Simulation summary

We ran r2SCAN+rVV10 on the (010) surface of Sc2MnNiO6 (P21/c) (8.0 Å film) (remark: not the ground state; doubtful: it includes the strain energy of another functional's geometry) and found that its E_surf is 1.99 J m⁻².
When a Bi4Rh(110) slab (No. 125) (6.6 Å thick film) is calculated with PBEsol, the E_surf is 0.61 J m⁻².
We ran r2SCAN+SOC on the (100) surface of Ti4InGa (C2/m) (13.5 Å film) and found that its E_surf is 2.34 J m⁻².
When a rhodium monoboride(10-10) slab (No. 194) (8.7 Å thick film) is calculated with LDA (remark: doubtful: it includes the strain energy of another functional's geometry), the E_surf is 2.91 J m⁻².